PBE+U gives Ba2Gd3Al9 (space group R3m) a calculated k-mesh bandgap (can be wider than the actual bandgap, values under 0.1 eV given as 0) of 0.00 eV.